DFT results

Compound	Space group	Functional	Result
CsRbTe	F-43m, #216	GGA-PBEsol	K0 12 GPa
Li2TlRhO4	P2/m, #10	GGA-PBEsol	V/N 10.7 Å3/atom